Computed values

- a-Al$_2$O$_3$ slab with 7.2 surface OH per nm², reaction [C6H6N]* + Mo(MeCp)(CO)2(NO) → [C6H6N]Mo(MeCp)(CO)(NO)* + CO (Mo(MeCp)(CO)2(NO) = dicarbonyl(methylcyclopentadienyl)(nitrosyl)molybdenum) at a full inhibitor layer of aniline (bound by aniline + OH* → C6H6N* + H2O; 4.5 per nm²), less one molecule per cell,, cell footprint 1.11 nm²: rev-vdW-DF2//r2SCAN+rVV10 (remark: not checked against measurements; one patch of a glass that a learned potential made; the slab has a lower form) reaction energy (from the separated reactants to the adsorbed products) 0.65 eV, reaction energy (from the separated reactants to the separated products) 0.75 eV
- SiON wet-etch step in which HF$_2$⁻ cleaves the Si-O bond of the model cluster Si(NHSiH$_3$)(OSiH$_3$)(OH)-OSiH$_3$ in water, with 3 extra explicit water molecules and 1 M etchant, via an associative route: ωB97M-V/SMD//B3LYP-D4 (remark: this method missed its lab check; the vibrations don't confirm a saddle) electronic energy of the second transition state relative to the separated reactants (H transfer) -44.7 kJ/mol
- the gas-phase dissociative electron attachment e⁻ + PGMEA → CH3OCH2C(CH3)OC(O)CH3⁻ (as loosely held pieces) + H, parent molecule: 1-methoxy-2-propyl acetate: r2SCAN-D4//ωB97X-D3(BJ) (remark: not checked against measurements) thermochemical threshold energy at 0 K 2.72 eV
- non-crystalline In–Ga–Zn oxide with [In]:[Ga]:[Zn] = 2:3:1, O atom (bonded to 2 In and 1 Ga; to 3 In and 1 Ga without the defect; 2.13 Å from the defect) at an O vacancy (charge 0; the missing O was bonded to 1 In and 2 Ga; nearest metals In at 1.4 Å, Ga at 2.0 Å, Ga at 2.5 Å, Zn at 3.5 Å and Ga at 3.5 Å): HSE06 on r2SCAN geometries (remark: such values missed their lab check; a learned potential made the glass; the sign means little, as η is near 1) quadrupole coupling C_Q of ¹⁷O -4.51 MHz
- the gas-phase dissociative ionization e⁻ + AlMe2(acac) → AlMe(acac)⁺ + CH3 + 2 e⁻, acac: acetylacetonato: ωB97M-V//ωB97X-D3(BJ) (remark: not checked against measurements) thermochemical threshold energy at 0 K 8.62 eV
- silicon-rich amorphous SiN:H containing 13 at.% hydrogen (modeled as Si$_{52}$N$_{56}$H$_{16}$), reaction Si-Si + H2O → Si-OH + H-Si of one molecule with one Si-Si bond, at one 2.26 Å bond picked for a low transition state, with the attacked Si bonded to 3 N and 1 Si, and the leaving Si to 3 N and 1 Si at angles of 96°, 109° and 122° to the bond, with the molecule beside it, before it reacts: r2SCAN+rVV10 (remark: the glass is a bond-switching model) Bader charge of the attacked Si 2.76 e, Bader charge of the leaving Si 1.92 e, Bader charge of the molecule's O -1.29 e, Bader charge of the transferred H 0.63 e
- single Ir atom on S-deficient freestanding monolayer 1H-WS$_2$, two neighbouring S atoms removed from the top surface: r2SCAN+rVV10 (remark: not checked against measurements; the highest hop lies on one face, not in the crossing) barrier to pass through the sheet from where it lands (from above) 4.07 eV, barrier to pass through the sheet from where it lands (from below) 1.43 eV
- wurtzite BeO in P63mc, Ga on Be's site, with the pure elements as reservoirs: r2SCAN with HSE06 band edges (remark: not checked against measurements) formation energy with Fermi level in mid gap 4.41 eV, most stable charge with Fermi level in mid gap 1 e
- ordered Hf$_{0.5}$Zr$_{0.5}$O$_2$ in P2$_1$, boron dopant on an oxygen site (BO), ordered alloy, Wyckoff position 2a, neighbors: 2 Zr + 1 Hf + 1 O, mean distance 2.21 Å: HSE distance from the B atom to its nearest neighbour, Zr (charge -3) 2.11 Å, displacement of the B atom from the lattice site (charge -3) 0.42 Å
- anatase (titanium dioxide), interstitial hydrogen atom (H$_{i}$), charge +1, Cs symmetry, atom: the defect's H, with 1 O as neighbours: r²SCAN on-site force constant (stiffest axis, with all other atoms held) 44.7 eV/Å², on-site force constant (middle axis, with all other atoms held) 2.97 eV/Å², on-site force constant (softest axis, with all other atoms held) 2.01 eV/Å², harmonic zero-point energy with H less that with D 90 meV
- adsorbed Ru(OH) on Al-terminated RuAl(100): r2SCAN+rVV10//rev-vdW-DF2 (remark: the same calculation in rev-vdW-DF2 missed its lab check) formation energy (against Ru(s), H2O(g) and H2(g)) 0.92 eV
- [SbCl$_5$]2- in aqueous media, square pyramidal, singlet: B3LYP-D4/C-PCM with 12 explicit outer waters mean bond length from Sb to Cl 2.644 Å, number of hydrogen bonds donated to the outer waters 0.00, number of hydrogen bonds accepted from the outer waters 8
- wurtzite-type GaN with lanthanum substituted on 16.7% of the cation sites, (0001) film, 0% biaxial strain, one Ga$_{40}$La$_8$N$_{48}$ SQS: r2SCAN+rVV10 (remark: not checked against measurements) lattice constant a 3.313 Å, lattice constant c 5.331 Å
- tantalum nitride in P-62m, interstitial fluorine atom (F$_{i}$), ground-state configuration, F adjacent to 4 Ta and 6 N, F$_2$ gas as the F reservoir: RPBE on rescaled r2SCAN geometries (remark: not checked against measurements) solution energy (without zero-point energy) -0.36 eV, solution energy (with zero-point energy from r2SCAN) -0.30 eV
- wurtzite Al$_{0.67}$Sc$_{0.33}$N alloyed with Ca and Hf at 8.33% and 8.33% of the cation sites, respectively, fully relaxed, single Al$_{24}$Sc$_{16}$Hf$_4$Ca$_4$N$_{48}$ SQS: r²SCAN (remark: the same calculation in r2SCAN+rVV10 missed its lab check; functionals disagree widely) electromechanical coupling kt² 30.0 %
- non-crystalline In–Ga–Zn oxide with [In]:[Ga]:[Zn] = 3:1:1, O atom (of those within 4 Å) whose 1s level changes most at an O vacancy (charge +2): r2SCAN with half a core hole (remark: such values missed their lab check; a learned potential made the glass; some sites aren't minima in HSE06; some sites include a lasting rearrangement of the glass) onset of the O K-edge absorption (where the cross-section reaches 0.25 Mb, with 1 eV broadening, calibrated to ZnO's measured peak, mean over 16 sites) 531.59 eV, onset of the O K-edge absorption (where the cross-section reaches 0.25 Mb, with 1 eV broadening, calibrated to ZnO's measured peak, lowest of 16 sites) 530.54 eV, onset of the O K-edge absorption (where the cross-section reaches 0.25 Mb, with 1 eV broadening, calibrated to ZnO's measured peak, highest of 16 sites) 532.63 eV, scatter (1σ) of the onset of the O K-edge absorption (over 16 sites) 0.61 eV, onset of the O K-edge absorption (where the cross-section reaches 0.25 Mb, with 1 eV broadening, calibrated to ZnO's measured peak, mean over the 3 sites where it's bonded to 2 In and 1 Ga) 531.30 eV, onset of the O K-edge absorption (where the cross-section reaches 0.25 Mb, with 1 eV broadening, calibrated to ZnO's measured peak, mean over the 3 sites where it's bonded to 3 In) 531.04 eV